We ran r2SCAN+rVV10 on Mg/W co-doped tetragonal Hf₀.₅Zr₀.₅O₂ (P42/nmc) with 3.12% Mg and 3.12% W on the cation sites (stress-free, one quasi-random Hf15Zr15MgWO64 cell) and found that its mean bond length around Mg is 2.136 Å and its mean bond length around Zr is 2.148 Å.

When rock-salt MgO with 2 Nb for Mg and 6 Li for Mg in 16 formula units (lowest arrangement found, stress-free, space group Fmmm) is calculated with r2SCAN+rVV10 (remark: not checked against measurements), the mean bond distance around Mg is 2.082 Å, the minimum first-shell bond length R_min of Mg is 2.012 Å, the Mg-site ECoN is 5.9, the maximum displacement d_max of Mg from its ideal site is 0.10 Å, the mean bond distance around Li is 2.100 Å and the minimum first-shell bond length R_min of Li is 1.997 Å.

We ran r2SCAN+rVV10 on perovskite SrHfO3 with 1 Mg for Hf and 1 W for Hf in 8 formula units (lowest arrangement found, stress-free, space group P-1) (remark: not checked against measurements) and found that its mean bond distance around Mg is 2.078 Å, its minimum first-shell bond length R_min of Mg is 2.041 Å, its Mg-site ECoN is 5.8, its maximum displacement d_max of Mg from its ideal site is 0.00 Å and its maximum displacement d_max of O from its ideal site is 0.48 Å.